Calculated properties

According to r2SCAN, an O atom (bonded to 1 In and 3 Ga; 3.67 Å from the defect) at interstitial H (charge -1; as a hydroxyl; nearest metals Ga at 2.3 Å, In at 2.7 Å, In at 2.8 Å, In at 3.1 Å and Ga at 3.2 Å) in a-InGaZnO (In:Ga:Zn = 2:3:1) (remark: such values missed their lab check; a learned potential made the glass; it may ionize in a larger cell; metals trap two of the electrons, and in HSE06 such forms are almost never as stable as charge +1) has a NQCC C_Q for ¹⁷O of 3.32 MHz and an EFG tensor asymmetry of 0.39.

According to r2SCAN, a vacancy of Zr next to interstitial H in ZrSiO4 [I41/amd] (charge -3, atom: O with 1 Si at 1.59 Å and 1 Zr at 2.06 Å, 2.2 Å from the defect) has a QTAIM atomic charge of O in the ground state of -1.44 e and a defect-induced change in the Bader charge on oxygen of 0.04 e.

At the HSE06 ΔSCF on r2SCAN geometries level, a phosphorus–gallium divacancy (V_P–V_Ga) in GaP (charge 0, atom: P with 3 Ga at 2.31 to 2.33 Å, 2.1 Å from the defect) (remark: such values missed their lab check, which had only other elements; one k-point can split like atoms by about 0.3 eV) shows a P 2p BE shift vs. pristine crystal of -0.94 eV.

According to r2SCAN, a Zn atom (bonded to 4 O; 3.93 Å from the defect) at an O vacancy (charge 0; the missing O was bonded to 3 Ga; nearest metals Ga at 1.5 Å, Ga at 1.6 Å, Ga at 2.1 Å, Ga at 3.6 Å and Ga at 3.7 Å) in amorphous Ga-Zn oxide (Ga:Zn = 5:1) (remark: not checked against measurements; a learned potential made the glass; with the core hole its sign may differ) has an initial-state Zn 1s binding energy relative to the average for zinc in the defect-free film of 0.41 eV and a Zn 1s binding energy shift in the initial-state approximation, relative to the same atom without the defect of 0.03 eV.

According to DD-PBE0 on HSE06 geometries, the Y–C complex (Y_Hf–C_O) in baddeleyite-type HfO₂ (charge 0, spin 1/2, on the O site with 3 Hf at a mean 2.08 Å, about C1 symmetry, nucleus: Y with 6 O at 2.16 to 2.35 Å and 1 C at 2.83 Å, part of the defect, 2.83 Å from the atom with the most spin) (remark: the isotropic part lacks core polarization) has a ⁸⁹Y isotropic hyperfine coupling constant of 1.92 MHz and an axial component b of the ⁸⁹Y hyperfine tensor (where A∥ = a + 2b) of -0.20 MHz.

According to HSE06-D3(BJ)//r2SCAN+rVV10 with a CCSD(T) cluster correction, the etch step ClF(g) → Cl (on the site's own Si) + F (on the site's own Si), with the surface's Si-Si (the named bond) and Si-F parted, and Si-F formed (the first reaction of ClF near the Si-Si back bond of (*Si)3SiF) on Si(111) terminated with one F per outermost Si atom (1.15 nm² surface cell) (remark: r2SCAN+rVV10 missed its lab check on barriers; another bond may react more easily) has an intrinsic barrier from the adsorbed state of 0.92 eV, a transition-state energy relative to the separated reactants of 0.84 eV, a reverse activation energy of 4.70 eV and a maximum energy climb along the reaction path, from any state to a later one of 0.92 eV.

According to HISS + one-dimensional multiphonon theory with HSE06 coupling, interstitial F next to interstitial H in wurtzite GaN [P63mc] (net spin 1 μB at charge +1 and 0 μB at charge 0, in a metastable form at charge 0) (remark: the same atoms are lower as another defect; the carrier changes its orbital on the way; from an extrapolated curve; such values missed their lab check badly, and real capture can be far faster) has a hole trapping cross-section at 300 K, direct multiphonon mechanism, trap charge 0 before capture of 9e-21 cm².

According to PBEsol ΔSCF on r2SCAN+rVV10 geometries, an O atom (in OH; bonded to H, and to Si of the surface; accepting an H bond from O) of reacted O3 (split into OH (with H from the slab, on Si) and HO2 (with H from the slab, on Si)) on α-cristobalite SiO₂(101) slab with Si-H coverage of 4.9/nm² (adsorption density 0.61 nm⁻²) (remark: not checked against measurements; other products may be lower) has a ΔBE(O 1s) vs. O bonded to O in O₃(g) of -3.10 eV.

At the r2SCAN-D4/SMD//B3LYP-D4 level, H₃O⁺-assisted Si–O bond cleavage by HF in the low-k organosilicate cluster model Si(CH₃)F₂-OSiH₃ in aqueous solution (with 3 extra water molecules treated explicitly, 1 mol L⁻¹ preassembled etchant, via an associative pathway) (remark: this method missed its lab check; the change with temperature is unreliable) shows a base-10 logarithm of the per-bond Eyring rate in s⁻¹ at 80 °C and a pre-associated etchant concentration of 1 mol L⁻¹ of 1.8.

At the PW6B95-D3(BJ)//ωB97X-D3(BJ) level, the homogeneous gas reaction in which Co(CH₂CHCH₂)(CO)₃ and TiCl₄ swap ligands to yield CoCl(CO)₃ and Ti(CH₂CHCH₂)Cl₃ (remark: not checked against measurements) shows an enthalpy of the transition state at 298 K relative to the separated reactants for step 1 of 2 on the triplet pathway of 82.7 kJ mol⁻¹.

According to r2SCAN+rVV10, one Au atom on free-standing monolayer 1H-MoSe2 with two neighbouring empty Se columns (at the transition state for passing through) has a distance from the sheet's mid-plane of 0.00 Å, a Bader partial charge of gold of -0.74 e, a m_Hirshfeld(Au) of 0.09 μB, a minimum Au–Mo separation of 2.45 Å and an energy cost of deforming the sheet of 2.70 eV.

At the r2SCAN-D4//ωB97X-D3(BJ) level, the gas-phase dissociative ionization e⁻ + YH(NMe2)2 → YH(NMe2)⁺ + NMe2 + 2 e⁻ (remark: not checked against measurements) shows a thermochemical threshold Eth(0 K) of 9.01 eV.

At the DD-r2SCAN level, vanadium (V, which isn't a vacancy) on Zr's site in monoclinic ZrO2 [P21/c] (net spin 1 μB at charge +2 and 0 μB at charge +1) (remark: the same atoms are lower as another defect; such values missed their lab check) shows an effective vibrational energy ħΩ of the charge +2 state along the +2/+1 configuration coordinate of 34 meV, a ΔE_rel at q = +1, initial geometry q = +2 of 1.32 eV, a Huang–Rhys factor in charge state +1, starting from the geometry of charge state +2 of 31, an effective vibrational energy ħΩ of the charge +1 state along the +2/+1 configuration coordinate of 38 meV and a FWHM at 0 K of the luminescence from electron capture by a centre of charge +2 of 0.59 eV.

At the ωB97X-D3(BJ) level, gaseous Ti(tBu)(OMe)3⁻ (doublet, anion of: (tert-butyl)trimethoxotitanium) shows a central atom–ligand distance d(Ti–C) of 2.192 Å, a smallest titanium–oxygen internuclear separation (central atom to ligand) of 1.903 Å, a maximum Ti–O distance (central atom to ligand) of 1.926 Å, a C-Ti-O bond angle (min.) of 104 deg, a max. bond angle C-Ti-O of 110 deg and a smallest angle subtended at titanium by two bonded oxygen atoms of 107 deg.

According to HSE06, magnesium-doped Hf₀.₂₅Zr₀.₇₅O₂ in the polar Pca2_1 phase, Mg on 3.12% of cation sites with compensating V_O on 1.56% of O sites (no applied stress, one SQS realization with cell contents Zr₂₄Hf₇MgO₆₃) (remark: not checked against measurements) has an isotropic aggregate bulk modulus, (KV + KR)/2 of 202 GPa and an isotropic aggregate shear modulus, (GV + GR)/2 of 104 GPa.

According to transition-state theory on r2SCAN+rVV10, the reaction In-O + NH3 → In-NH2 + H-O of one molecule with one In-O bond in InGaZnO₄ (amorphous) (one representative 2.13 Å In–O bond, attacked In bonded to 5 O, leaving O bonded to 1 Ga, 2 Zn and 1 In at 110°, 114° and 116° to the bond) (remark: not checked against measurements; a learned potential made the glass; other bonds change too; the search is unsure in glasses with a metal; includes the molecule's move from another atom, where it may react more easily; rough, as the saddle's unstable mode wasn't resolved; no tunnelling or back reaction) has a log10 of the first-order rate constant in s⁻¹ at 400 °C for a molecule adjacent to the bond of -2.0 and a log10 of the first-order rate constant in s⁻¹ at 900 °C for a molecule adjacent to the bond of 4.4.

At the optB86b-vdW on r2SCAN geometries level, Zn impurity in OsAl [Pm3̄m, cubic] (rich limits from the elemental reference phases or the onset of spontaneous vacancy formation, neglecting secondary compound phases) (remark: the same calculation in r2SCAN missed its lab check; this route is in doubt) shows an Os-rich equilibrium activation enthalpy of diffusion via V_Os, with its most stable site as the zero of energy of 4.06 eV, an equilibrium activation energy for diffusion by the Al vacancy mechanism, relative to its most stable site (Os-rich limit) of 6.21 eV, an equilibrium activation energy for diffusion by the Os vacancy mechanism, relative to its most stable site (Al-rich limit) of 3.32 eV and an Al-rich equilibrium activation enthalpy of diffusion via V_Al, with its most stable site as the zero of energy of 8.42 eV.

According to HSE06, Wᵢ diffusion in cubic Y₂O₃ [Ia3̄, cubic] (path: the lowest for long-range travel, charge +2) (remark: the supercell may bias an open shell's anisotropy; not checked against measurements) has a lowest principal value of the elastic dipole difference, saddle point minus orientation-averaged ground state (positive = expansive) of -7.7 eV, an intermediate principal component of the activation elastic dipole, saddle point minus orientation-averaged ground state (positive if it expands the crystal) of 9.4 eV and a highest principal value of the activation elastic dipole tensor (saddle point minus orientation-averaged ground state, positive for expansion) of 13.4 eV.

According to r2SCAN, an interstitial Sc impurity in hydrogenated silicon nitride dielectric (amorphous SiN:H, [H] = 20 at.%) (q = +1, mean over supercells) (remark: the glass is a bond-switching model) has a Bader charge of Sc at the transition state of migration of 1.79 e, a net spin moment at the transition state of migration of 0.0 μB, a distance between Sc and the closest neighboring atom in the activated state of migration of 1.84 Å and a glass strain energy at the top of the migration barrier of 5.99 eV.

According to LAK on r2SCAN geometries, an O atom (bonded to 2 In and 1 Ga; 3.67 Å from the defect) at an O vacancy (charge 0; the missing O was bonded to 2 In and 1 Ga; nearest metals In at 1.5 Å, In at 1.8 Å, Ga at 2.2 Å, In at 3.6 Å and Ga at 3.7 Å) in a-InGaZnO (In:Ga:Zn = 3:2:1) (remark: such values missed their lab check; a learned potential made the glass; the structure isn't a minimum in HSE06; the sign means little, as η is near 1) has a NQCC C_Q for ¹⁷O of 2.99 MHz.

According to r2SCAN, an O atom (bonded to 3 In; 2.76 Å from the defect) (the higher in coupling of 2 such) at an O vacancy holding one H (charge +1; as H on metal; the missing O was bonded to 2 In and 1 Ga; nearest metals Ga at 1.9 Å, In at 2.1 Å, In at 2.2 Å, In at 3.4 Å and In at 3.6 Å) in amorphous indium gallium oxide with an atomic In:Ga ratio of 2:1 (remark: such values missed their lab check; a learned potential made the glass) has a NQCC C_Q for ¹⁷O of 3.73 MHz and an EFG tensor asymmetry of 0.88.

At the rev-vdW-DF2 level, a substitutional Ti impurity at a lattice site 5.2 Å beneath the (111) surface of Mo shows a vertical offset of Ti above the highest atoms of the clean substrate of -5.19 Å, a distance of Ti from the ideal lattice position of 0.01 Å, a nearest-neighbor Ti–Mo distance of 2.65 Å, a net charge on titanium (Bader partitioning) of 1.03 e and a largest host-lattice atomic displacement u_max of 0.01 Å.

At the r2SCAN ΔSCF on r2SCAN+rVV10 geometries level, a surface Al atom (bonded to 4 O, and to N of the adsorbate; 1.0 Å below the adsorbate-free surface's top heavy atom) beside intact adsorbed Ta(NMe2)5 on amorphous Al₂O₃ with a surface OH density of 7.2 nm⁻² (adsorption density 0.45 nm⁻²) (remark: its lab check passed, but had no case like this; one small patch, and a learned potential made the glass; the surface is metastable, as it has a lower form; partly dissociated, with a bond stretched by over 18%; at best metastable, as a reacted form is lower; a bond of the surface opens) shows a XPS chemical shift of Al 2p3/2 from the substrate component of 0.18 eV, an Al 2p3/2 CLS in the initial-state approximation, relative to the substrate peak of 0.20 eV and a screening component of the substrate-referenced aluminum 2p3/2 binding-energy shift of -0.02 eV.

According to TASK, an O vacancy near the Al₂O₃/In-terminated InP(001) interface (0.1 Å into the amorphous Al2O3 from interface 1, the upper cation-terminated (001) face of InP against Al2O3, at a site bonded to 1 Al + 2 In) (remark: one site in one model; includes a wider rearrangement of the stack; a charge may be bound only by the small cell; the same calculation in HSE06 missed its lab check) has an effective correlation energy U_eff at charge state -1 of 0.56 eV.

According to rev-vdW-DF2, a cluster of 6 Co atoms on the clean rutile TiO₂(110) surface (unreacted adsorbed state) (remark: the same calculation in r2SCAN+rVV10 missed its lab check; another search's cluster is lower in this method; depends on the slab's thickness) has a heaped or upright minus flat-lying energy difference of -0.71 eV.

At the optB86b-vdW on r2SCAN geometries level, substitutional Nb on the W site (Nb_W) in WN [Pm3̄m, cubic] (rich limits from the elemental reference phases or the onset of spontaneous vacancy formation, neglecting secondary compound phases) (remark: not checked against measurements) shows a Nb impurity formation energy in the W-rich limit, referenced to bulk Nb of -0.82 eV and a Nb impurity formation energy in the N-rich limit, referenced to bulk Nb of -1.90 eV.

At the r2SCAN level, a Ga atom (bonded to 5 O; 3.83 Å from the defect) at interstitial H (charge +1; as a hydroxyl; nearest metals Ga at 2.5 Å, In at 2.6 Å, Ga at 2.7 Å, Ga at 2.8 Å and In at 3.2 Å) in amorphous indium gallium oxide with an atomic In:Ga ratio of 1:2 (remark: such values missed their lab check; a learned potential made the glass) shows a ⁷¹Ga C_Q of -12.8 MHz and an EFG tensor asymmetry of 0.68.

At the HSE06-D3(BJ) on r2SCAN+rVV10 geometries level, a bilayer of BiTeI (Te-Bi-I from the bottom) on BiTeI (I-Bi-Te from the bottom) in AcB BaC stacking (stacking listed bottom to top, anions in uppercase) (remark: not checked against measurements; sensitive to the layer spacing, which this method didn't relax) shows an energy relative to the AcB CbA stacking of 166.83 meV per unit cell.

At the RPBE//rev-vdW-DF2 level, the reaction CH3NC(CH3)NCH2* + O* → CH3NC(CH3)NCH* + OH* on Cu(111) shows a barrier height from the separately adsorbed reactants of 0.75 eV.

At the r2SCAN level, an In atom (bonded to 5 O; 3.79 Å from the defect) at an O vacancy with one H 2.1 Å away (charge -1; as H on metal; the missing O was bonded to 3 In and 1 Zn; the metals nearest to the vacant site are In at 1.6 Å, In at 1.8 Å, Zn at 2.4 Å, In at 2.8 Å and In at 3.5 Å) in a-InGaZnO (In:Ga:Zn = 10:1:1) (remark: such values missed their lab check, which had only other elements; a learned potential made the glass; it may ionize in a larger cell; metals trap two of the electrons, and in HSE06 such forms are almost never as stable as charge +1) shows a ¹¹⁵In quadrupole coupling C_Q (eQV_zz/h) of -356 MHz and an EFG tensor asymmetry of 0.55.

At the LAK + Landauer transport level, ruthenium substituting for Si at the Σ9 (221)[11̄0] symmetric tilt grain boundary in fluorite CoSi₂ (solute coverage of 0.79 nm⁻²) (remark: the same calculation in r2SCAN missed its lab check on pure metals' clean boundaries; may not be converged) shows an increase in resistance-area product over the clean boundary of 1.09 fΩ m², a specific resistance (resistance × area) of 3.15 fΩ m², an average electron reflection coefficient of 71.7 % and an areal Landauer conductance of 0.2280 ×10¹⁵ S/m².

At the HSE06 on r2SCAN geometries level, an In atom (bonded to 5 O at 2.02 to 2.42 Å) in a-InGaZnO (In:Ga:Zn = 2:1:2) (defect-free, melt-quenched sample 7) (remark: such values missed their lab check, which had only other elements; a learned potential made the glass) shows a ¹¹⁵In quadrupole coupling C_Q (eQV_zz/h) of 334 MHz.